monoclinic HfO2 in P21/c, In on Hf's site next to Ta on Hf's site, charge -1, spin 1/2, about C1 symmetry, nucleus: Hf with 7 O at 2.04 to 2.24 Å, 3.41 Å from the atom with the most spin / PBEsol on HSE06 geometries / N↑ − N↓ in the atom's Voronoi cell: 0.014 electrons
4H-SiC in #186, C<sub>Si</sub>–Cl<sub>C</sub> complex, 4H polytype, charge +2, spin 1/2, on the hexagonal site of Si and the quasi-cubic site of C, about Cs symmetry, nucleus: Si with 4 C at 1.87 to 1.92 Å, 2.8 Å from the atom with the most spin, mean of 2 alike / HSE06 / N↑ − N↓ in the atom's Voronoi cell: 0.011 electrons / atomic s spin population ρ<sub>s</sub> (PAW sphere): 0.002 electrons / p-projected spin magnetization within the atom's PAW sphere: 0.004 electrons / d-projected spin magnetization within the atom's PAW sphere: 0.001 electrons